Q: What does DFT (r2SCAN) give for B_i in rhombohedral Pt9Rh3Y4 (R-3m, no. 166)?
A: The single-atom boron binding energy in the host is 0.21 eV, the ΔV on adding one B atom is 9.7 Å3 and the total magnetic moment of the cell with one extra B atom relative to the pristine cell is 0.00 μB.